GaAs (F-43m), Ti on Ga's site at the As core of the 30° Shockley partial, Burgers vector 1/6⟨112⟩, line along ⟨110⟩, glide plane (111), core structure: glide set, with its core atoms paired along the line, one defect per 16.0 Å of line
functional: r²SCAN
remark: this method missed its lab check in Si
binding energy to the dislocation (positive if they attract, charge 0): 0.47 eV